Simulation summary

elpasolite K2NaCuF6; PBEsol+U (remark: not the ground state); largest local magnetic moment (spin contribution): 1.160 μB
rhombohedral LiRuBi2O6 (R3, No. 146); r²SCAN (remark: not the ground state); largest local magnetic moment (spin contribution): 1.969 μB
(11-20) trigonal PbMn2Cl6 surface (P-31m, No. 162), 12.9 Å thick layer; EV93; largest local magnetic moment (spin contribution): 4.492 μB
Ga2V2O7 (C2/m); r²SCAN+rVV10; largest local magnetic moment (spin contribution): 0.820 μB
cubic CsKNaUCl6 (F-43m, No. 216); r²SCAN; largest local magnetic moment (spin contribution): 2.907 μB
NiF3, thin (11-20)-oriented layer, about 10 Å thick, with hydrogen in place of the outermost fluorine; GGA-PBEsol; largest local magnetic moment (spin contribution): 0.862 μB
cubic PuAl2 (Fd-3m, No. 227); r²SCAN; largest local magnetic moment (spin contribution): 5.176 μB
rhombohedral MnO (R-3m, No. 166), -3.6% biaxial strain in the (0001) plane; GGA-PBEsol; largest local magnetic moment (spin contribution): 4.248 μB; vs measured: unstrained MnO (NaCl type, rhombohedrally distorted, R-3m): ordered moment 4.7 μB (for Mn)
cubic Ba2LaFeO6 (Fm-3m, No. 225); r²SCAN; largest local magnetic moment (spin contribution): 2.647 μB
monoclinic MnBiSe2I (C2/m, No. 12); r²SCAN+rVV10 (remark: not the ground state); largest local magnetic moment (spin contribution): 4.584 μB
tetragonal Ba2ZrMoO6 (I4/mmm, No. 139); HISS; largest local magnetic moment (spin contribution): 1.284 μB
hexagonal CmCl3 (P6_3/m, No. 176); r²SCAN; largest local magnetic moment (spin contribution): 6.779 μB
(010) orthorhombic SrNiF4 surface (Cmc2_1, No. 36), 14.3 Å thick layer; HISS (remark: not the ground state); largest local magnetic moment (spin contribution): 1.814 μB
(11-20) trigonal SrMnTeO6 surface (P312, No. 149), 5.1 Å thick layer; r²SCAN+rVV10; largest local magnetic moment (spin contribution): 2.313 μB
tetragonal RbKTlFeO4 (I-4, No. 82); HSE (remark: not the ground state); largest local magnetic moment (spin contribution): 4.079 μB; mixing enthalpy with respect to I-4 K2TlFeO4 and I-4 Rb2TlFeO4: 8.120 meV atom⁻¹
orthorhombic Sc2S2Se (Immm, No. 71), Se-site P (P_{Se}), on 1 of 7 sublattice sites; TASK (remark: doubtful: differences from other cells or methods may come from unequal k-meshes, smearings or other settings); largest local magnetic moment (spin contribution): 0.388 μB
tetragonal VTaO4 (I4_1md, No. 109); TASK; largest local magnetic moment (spin contribution): 1.982 μB
TlMo2O2Cl7 (P-1), Sb substituting for Mo (5-fold site), 1 in 8; DD-RSH-CAM (remark: doubtful: the result may have an error that comes from the set-up or the analysis); largest local magnetic moment (spin contribution): 0.534 μB
tetragonal Ba3NiN2O (P4/mmm, No. 123); GAM; largest local magnetic moment (spin contribution): 0.927 μB
BaYb2NiO5, thin (100)-oriented layer, about 7 Å thick, with cobalt in place of the outermost nickel; HSE (remark: doubtful: the run may have ended in a false, metastable or unconverged electronic or spin state; 4f moments left out); largest local magnetic moment (spin contribution): 1.624 μB
CuSiO3 (Pmma); PBEsol+D3(BJ) (remark: not the ground state); largest local magnetic moment (spin contribution): 0.659 μB
Mg4Sc5Ni (P4/mmm); MS-B86bl (remark: doubtful: a missing or small moment may come from starting with too little spin, or none); largest local magnetic moment (spin contribution): 0.012 μB
cubic Tl2MnCl6 (Fm-3m, No. 225); GGA-PBEsol; largest local magnetic moment (spin contribution): 2.777 μB; magnetocrystalline anisotropy energy (positive for an easy axis): 0.000 meV atom⁻¹; K_MCA (> 0 for an easy axis): 0.000 MJ/m³; orbital part of the moment on the most strongly magnetic element: 0.001 μB
PdNiF6 (R-3), (11-20) surface, 4.9 Å film; PBEsol+U; largest local magnetic moment (spin contribution): 1.808 μB